DFT results

- Co3Ni5Cu2 (space group P3m1): DFT-HSE06 (remark: doubtful: the cell isn't fully relaxed) density of states within about 0.4 eV of the Fermi level 0.401 states/eV per atom, spin polarisation near the Fermi level -44.49 %, largest spin moment on one atom 2.140 μB